DFT results

- free-standing slab model of the (010) surface of polar orthorhombic Pmn2_1 HfO$_2$ containing 2 cation layers, indexed on a 3.4 × 5.1 × 3.8 Å cell, bare: r2SCAN+rVV10 (remark: not checked against measurements) polar displacement ratio u$_{mid}$/u$_{bulk}$ (mid-film component along u$_{bulk}$) 92 %, in-plane polar displacement of cations relative to anions at the film centre (magnitude) 0.290 Å, magnitude of the out-of-plane cation–anion polar displacement at the film center 0.000 Å
- free-standing (001) slab of polar orthorhombic (Pca21) ZrO$_2$ with 2 cation layers, polar axis c, with 2 H2O taken up on each face and 1 × (H⁺ taken off on the positive face and H⁺ added on the negative face) per 27 Å² cell: r2SCAN+rVV10 (remark: not checked against measurements) polar displacement ratio u$_{mid}$/u$_{bulk}$ (mid-film component along u$_{bulk}$) 105 %, in-plane polar displacement of cations relative to anions at the film centre (magnitude) 0.034 Å, cation off-centring towards the positive face, measured relative to the anions at the film centre 0.303 Å